First-principles data

NaBC in P63/mmc, #194, under biaxial strain of +3% in the (0001) plane, other dimensions fixed by GGA-PBEsol (remark: doubtful) -> relative permittivity εr (electronic contribution, averaged over directions) 9.046, direction-averaged n(0) 3.008
TiTaAgC in R3m by GGA-PBEsol -> direction-averaged ρλ 45.73 10⁻¹⁶ Ω m², ρλ figure of merit for basal-plane transport 43.19 10⁻¹⁶ Ω m², c-axis resistivity scaling figure of merit (ρ0λ) 51.81 10⁻¹⁶ Ω m², polycrystalline Poisson's ratio ν (Hill average) 0.334, isotropic aggregate VP 4.924 km/s, transverse acoustic velocity vT in polycrystalline form 2.457 km/s